Calculated properties

| crystal | symmetry | functional | result |
|---|---|---|---|
| intermetallic YNiCu<sub>2</sub> | No. 63 | r²SCAN | PDOS(E<sub>F</sub>) of yttrium 4d orbitals per eV per atom of Y 0.59; PDOS(E<sub>F</sub>) of nickel 3d orbitals per eV per atom of Ni 0.46; PDOS(E<sub>F</sub>) of copper 3d orbitals per eV per atom of Cu 0.090 |
| palladium platinum silicide Pd<sub>3</sub>PtSi<sub>4</sub> | No. 6 | r²SCAN | PDOS(E<sub>F</sub>) of palladium 4d orbitals per eV per atom of Pd 0.17; PDOS(E<sub>F</sub>) of platinum 5d orbitals per eV per atom of Pt 0.18; PDOS(E<sub>F</sub>) of silicon 3p orbitals per eV per atom of Si 0.22 |
| radium lanthanum manganese oxide RaLa<sub>2</sub>Mn<sub>2</sub>O<sub>7</sub> | No. 139 | r2SCAN+U | PDOS(E<sub>F</sub>) of radium 6d orbitals per eV per atom of Ra 0.002; PDOS(E<sub>F</sub>) of lanthanum 5d orbitals per eV per atom of La 0.006; PDOS(E<sub>F</sub>) of lanthanum 4f orbitals per eV per atom of La 0.003; PDOS(E<sub>F</sub>) of manganese 3d orbitals per eV per atom of Mn 0.23; PDOS(E<sub>F</sub>) of oxygen 2p orbitals per eV per atom of O 0.062 |
| intermetallic TiVCrFe | No. 99 | r²SCAN | PDOS(E<sub>F</sub>) of titanium 3d orbitals per eV per atom of Ti 0.65; PDOS(E<sub>F</sub>) of vanadium 3d orbitals per eV per atom of V 0.46; PDOS(E<sub>F</sub>) of chromium 3d orbitals per eV per atom of Cr 0.62; PDOS(E<sub>F</sub>) of iron 3d orbitals per eV per atom of Fe 0.50 |
| AuSbTe | P3m1 | r2SCAN+rVV10 | PDOS(E<sub>F</sub>) of gold 5d orbitals per eV per atom of Au 0.11; PDOS(E<sub>F</sub>) of antimony 5s orbitals per eV per atom of Sb 0.048; PDOS(E<sub>F</sub>) of antimony 5p orbitals per eV per atom of Sb 0.48; PDOS(E<sub>F</sub>) of tellurium 5s orbitals per eV per atom of Te 0.026; PDOS(E<sub>F</sub>) of tellurium 5p orbitals per eV per atom of Te 0.34 |
| barium lanthanum titanium oxide Ba<sub>2</sub>LaTi<sub>2</sub>O<sub>7</sub> | No. 139 | r2SCAN+U | PDOS(E<sub>F</sub>) of barium 5d orbitals per eV per atom of Ba 0.009; PDOS(E<sub>F</sub>) of lanthanum 5d orbitals per eV per atom of La 0.037; PDOS(E<sub>F</sub>) of lanthanum 4f orbitals per eV per atom of La 0.028; PDOS(E<sub>F</sub>) of titanium 3d orbitals per eV per atom of Ti 0.42; PDOS(E<sub>F</sub>) of oxygen 2p orbitals per eV per atom of O 0.020 |
| intermetallic La<sub>3</sub>IrSn<sub>3</sub> | No. 12 | r²SCAN | PDOS(E<sub>F</sub>) of lanthanum 5d orbitals per eV per atom of La 0.69; PDOS(E<sub>F</sub>) of lanthanum 4f orbitals per eV per atom of La 0.071; PDOS(E<sub>F</sub>) of iridium 5d orbitals per eV per atom of Ir 0.61; PDOS(E<sub>F</sub>) of tin 5s orbitals per eV per atom of Sn 0.024; PDOS(E<sub>F</sub>) of tin 5p orbitals per eV per atom of Sn 0.33 |
| NdCo9Si4 | I4/mcm | r²SCAN | PDOS(E<sub>F</sub>) of neodymium 5d orbitals per eV per atom of Nd 0.37; PDOS(E<sub>F</sub>) of cobalt 3d orbitals per eV per atom of Co 0.38; PDOS(E<sub>F</sub>) of silicon 3p orbitals per eV per atom of Si 0.22 |
| lanthanum scandium hafnium arsenide La<sub>2</sub>ScHfAs<sub>4</sub> | No. 10 | r²SCAN | PDOS(E<sub>F</sub>) of lanthanum 5d orbitals per eV per atom of La 0.32; PDOS(E<sub>F</sub>) of lanthanum 4f orbitals per eV per atom of La 0.066; PDOS(E<sub>F</sub>) of scandium 3d orbitals per eV per atom of Sc 0.28; PDOS(E<sub>F</sub>) of hafnium 5d orbitals per eV per atom of Hf 0.47; PDOS(E<sub>F</sub>) of arsenic 4s orbitals per eV per atom of As 0.002; PDOS(E<sub>F</sub>) of arsenic 4p orbitals per eV per atom of As 0.072 |
| barium silver germanide Ba<sub>8</sub>Ag<sub>2</sub>Ge | No. 8 | r²SCAN | PDOS(E<sub>F</sub>) of barium 5d orbitals per eV per atom of Ba 0.73; PDOS(E<sub>F</sub>) of silver 4d orbitals per eV per atom of Ag 0.017; PDOS(E<sub>F</sub>) of germanium 4s orbitals per eV per atom of Ge 0.014; PDOS(E<sub>F</sub>) of germanium 4p orbitals per eV per atom of Ge 0.35 |
| intermetallic Mo<sub>5</sub>MnRh<sub>6</sub> | No. 65 | r²SCAN | PDOS(E<sub>F</sub>) of molybdenum 4d orbitals per eV per atom of Mo 0.64; PDOS(E<sub>F</sub>) of manganese 3d orbitals per eV per atom of Mn 0.40; PDOS(E<sub>F</sub>) of rhodium 4d orbitals per eV per atom of Rh 0.37 |
| LaMg5Rh2 | Immm | r²SCAN | PDOS(E<sub>F</sub>) of lanthanum 5d orbitals per eV per atom of La 0.78; PDOS(E<sub>F</sub>) of lanthanum 4f orbitals per eV per atom of La 0.092; PDOS(E<sub>F</sub>) of rhodium 4d orbitals per eV per atom of Rh 0.33 |
| intermetallic NiRh<sub>3</sub>Pt<sub>12</sub> | No. 123 | r²SCAN | PDOS(E<sub>F</sub>) of nickel 3d orbitals per eV per atom of Ni 1.54; PDOS(E<sub>F</sub>) of rhodium 4d orbitals per eV per atom of Rh 1.68; PDOS(E<sub>F</sub>) of platinum 5d orbitals per eV per atom of Pt 1.09 |
| ZrCu | Pm-3m | r²SCAN | PDOS(E<sub>F</sub>) of zirconium 4d orbitals per eV per atom of Zr 0.70; PDOS(E<sub>F</sub>) of copper 3d orbitals per eV per atom of Cu 0.10 |
| Br<sub>8</sub>FPa<sub>2</sub> | No. 71 | r2SCAN+rVV10 | PDOS(E<sub>F</sub>) of protactinium 6d orbitals per eV per atom of Pa 0.005; PDOS(E<sub>F</sub>) of protactinium 5f orbitals per eV per atom of Pa 5.53; PDOS(E<sub>F</sub>) of bromine 4p orbitals per eV per atom of Br 0.007; PDOS(E<sub>F</sub>) of fluorine 2p orbitals per eV per atom of F 0.00 |
| Zr6MnAu2 | P-62m | r²SCAN | PDOS(E<sub>F</sub>) of zirconium 4d orbitals per eV per atom of Zr 1.07; PDOS(E<sub>F</sub>) of manganese 3d orbitals per eV per atom of Mn 0.59; PDOS(E<sub>F</sub>) of gold 5d orbitals per eV per atom of Au 0.12 |
| calcium rhodium antimonide Ca<sub>4</sub>Rh<sub>7</sub>Sb<sub>6</sub> | No. 229 | r²SCAN | PDOS(E<sub>F</sub>) of calcium 3d orbitals per eV per atom of Ca 0.19; PDOS(E<sub>F</sub>) of rhodium 4d orbitals per eV per atom of Rh 0.48; PDOS(E<sub>F</sub>) of antimony 5s orbitals per eV per atom of Sb 0.057; PDOS(E<sub>F</sub>) of antimony 5p orbitals per eV per atom of Sb 0.26 |
| intermetallic LaScAu<sub>4</sub>Al<sub>2</sub> | No. 166 | r²SCAN | PDOS(E<sub>F</sub>) of lanthanum 5d orbitals per eV per atom of La 0.94; PDOS(E<sub>F</sub>) of lanthanum 4f orbitals per eV per atom of La 0.090; PDOS(E<sub>F</sub>) of scandium 3d orbitals per eV per atom of Sc 0.72; PDOS(E<sub>F</sub>) of gold 5d orbitals per eV per atom of Au 0.094; PDOS(E<sub>F</sub>) of aluminum 3p orbitals per eV per atom of Al 0.51 |
| palladium copper silicide Pd<sub>3</sub>Cu<sub>2</sub>Si | No. 65 | r²SCAN | PDOS(E<sub>F</sub>) of palladium 4d orbitals per eV per atom of Pd 0.23; PDOS(E<sub>F</sub>) of copper 3d orbitals per eV per atom of Cu 0.12; PDOS(E<sub>F</sub>) of silicon 3p orbitals per eV per atom of Si 0.41 |
| intermetallic Sc<sub>5</sub>NbCo<sub>6</sub> | No. 71 | r²SCAN | PDOS(E<sub>F</sub>) of scandium 3d orbitals per eV per atom of Sc 0.22; PDOS(E<sub>F</sub>) of niobium 4d orbitals per eV per atom of Nb 0.53; PDOS(E<sub>F</sub>) of cobalt 3d orbitals per eV per atom of Co 0.15 |
| yttrium zinc phosphide Y<sub>6</sub>Zn<sub>23</sub>P | No. 225 | r²SCAN | PDOS(E<sub>F</sub>) of yttrium 4d orbitals per eV per atom of Y 0.74; PDOS(E<sub>F</sub>) of zinc 3d orbitals per eV per atom of Zn 0.008; PDOS(E<sub>F</sub>) of phosphorus 3p orbitals per eV per atom of P 0.055 |
| titanium zinc carbide Ti<sub>3</sub>ZnC | No. 12 | r²SCAN | PDOS(E<sub>F</sub>) of titanium 3d orbitals per eV per atom of Ti 0.76; PDOS(E<sub>F</sub>) of zinc 3d orbitals per eV per atom of Zn 0.014; PDOS(E<sub>F</sub>) of carbon 2p orbitals per eV per atom of C 0.061 |
| Zr3Fe20B6 | Fm-3m | r²SCAN | PDOS(E<sub>F</sub>) of zirconium 4d orbitals per eV per atom of Zr 0.54; PDOS(E<sub>F</sub>) of iron 3d orbitals per eV per atom of Fe 0.58; PDOS(E<sub>F</sub>) of boron 2p orbitals per eV per atom of B 0.16 |
| intermetallic Sc<sub>4</sub>Au<sub>5</sub>In | No. 123 | r²SCAN | PDOS(E<sub>F</sub>) of scandium 3d orbitals per eV per atom of Sc 0.79; PDOS(E<sub>F</sub>) of gold 5d orbitals per eV per atom of Au 0.088; PDOS(E<sub>F</sub>) of indium 5s orbitals per eV per atom of In 0.10; PDOS(E<sub>F</sub>) of indium 5p orbitals per eV per atom of In 0.39 |
| chromium oxide CrO<sub>2</sub> | No. 62 | r2SCAN+U | PDOS(E<sub>F</sub>) of chromium 3d orbitals per eV per atom of Cr 0.20; PDOS(E<sub>F</sub>) of oxygen 2p orbitals per eV per atom of O 0.10 |
| intermetallic ZrAuAl | No. 189 | r²SCAN | PDOS(E<sub>F</sub>) of zirconium 4d orbitals per eV per atom of Zr 0.57; PDOS(E<sub>F</sub>) of gold 5d orbitals per eV per atom of Au 0.090; PDOS(E<sub>F</sub>) of aluminum 3p orbitals per eV per atom of Al 0.10 |
| Ti3PdC | Imma | r²SCAN | PDOS(E<sub>F</sub>) of titanium 3d orbitals per eV per atom of Ti 0.57; PDOS(E<sub>F</sub>) of palladium 4d orbitals per eV per atom of Pd 0.13; PDOS(E<sub>F</sub>) of carbon 2p orbitals per eV per atom of C 0.045 |
| calcium platinum gallium germanide Ca<sub>2</sub>Pt<sub>3</sub>GaGe<sub>4</sub> | No. 115 | r²SCAN | PDOS(E<sub>F</sub>) of calcium 3d orbitals per eV per atom of Ca 0.29; PDOS(E<sub>F</sub>) of platinum 5d orbitals per eV per atom of Pt 0.29; PDOS(E<sub>F</sub>) of gallium 4s orbitals per eV per atom of Ga 0.069; PDOS(E<sub>F</sub>) of gallium 4p orbitals per eV per atom of Ga 0.18; PDOS(E<sub>F</sub>) of germanium 4s orbitals per eV per atom of Ge 0.067; PDOS(E<sub>F</sub>) of germanium 4p orbitals per eV per atom of Ge 0.39 |
| intermetallic Mg<sub>2</sub>Au<sub>3</sub>Al | No. 65 | r²SCAN | PDOS(E<sub>F</sub>) of gold 5d orbitals per eV per atom of Au 0.055; PDOS(E<sub>F</sub>) of aluminum 3p orbitals per eV per atom of Al 0.30 |
| intermetallic ZrZn<sub>2</sub>Al<sub>5</sub> | No. 139 | r²SCAN | PDOS(E<sub>F</sub>) of zirconium 4d orbitals per eV per atom of Zr 0.86; PDOS(E<sub>F</sub>) of zinc 3d orbitals per eV per atom of Zn 0.019; PDOS(E<sub>F</sub>) of aluminum 3p orbitals per eV per atom of Al 0.25 |
| intermetallic Nb<sub>2</sub>Ru<sub>3</sub>Pd<sub>3</sub> | No. 47 | r²SCAN | PDOS(E<sub>F</sub>) of niobium 4d orbitals per eV per atom of Nb 0.41; PDOS(E<sub>F</sub>) of ruthenium 4d orbitals per eV per atom of Ru 0.91; PDOS(E<sub>F</sub>) of palladium 4d orbitals per eV per atom of Pd 0.41 |
| intermetallic Mg<sub>3</sub>Rh | No. 59 | r²SCAN | PDOS(E<sub>F</sub>) of rhodium 4d orbitals per eV per atom of Rh 0.49 |